First-principles data

Task: estimate the PBEsol+DMFT result for a (100) film of Ru2Co3 (about 11 Å thick ({211} on the underlying cubic axes), with Ag for the outermost Ru).
Answer: largest paramagnetic-state d-shell local moment at long times 0.798 μB, instantaneous d-shell moment (maximum over sites) 1.652 μB and quasiparticle mass renormalisation 1.942

Task: estimate the vdW-DF-cx result for LaCoBC (001) (space group #129) (7.7 Å thick film).
Answer: near-Fermi-level density of states (DOS, window half-width ≈ 0.2 eV) 1.007 states/eV per atom and highest spin moment of any atom 0.044 μB